Calculated properties

LAK on r²SCAN geometries gives a Zn atom (bonded to 4 O; 3.66 Å from the defect) at interstitial H (charge -1; as H on metal; nearest metals Zn at 1.7 Å, In at 2.0 Å, Ga at 2.4 Å, Zn at 3.0 Å and Ga at 3.1 Å) in amorphous InGaZnO4 (cooled at 3 K/ps) (remark: such values missed their lab check; a learned potential made the glass; usually not the lowest form at this charge) a quadrupole coupling C_Q of ⁶⁷Zn of 27.6 MHz.